DFT results

copper chromium tin sulfide Cu3Cr8SnS16 (R3m, no. 160) by r²SCAN → average frequency weighted by the Cu partial VDOS 133 cm^-1, average frequency weighted by the Cr partial VDOS 229 cm^-1, average frequency weighted by the Sn partial VDOS 147 cm^-1, average frequency weighted by the S partial VDOS 272 cm^-1